| compound | symmetry | theory | result |
|---|---|---|---|
| SrCo2BeSi (strontium cobalt beryllium silicide) | I4mm | r2SCAN meta-GGA | formation energy -0.15 eV per atom |
| ScCu4B | R3m | r2SCAN meta-GGA | bulk modulus 159 GPa |
| LaBiBr6 (lanthanum bismuth bromide) | R3 | DFT (PBE) | volume 45.2 Å³ per atom |
| Li2AgFeO4 (lithium silver iron oxide) | I-4m2 | r2SCAN+U | formation energy -1.39 eV per atom |